Calculated properties

According to r2SCAN meta-GGA, the Si(110)–ZrSi$_{2}$ interface, with segregated Se has an interface energy of 0.908 J/m².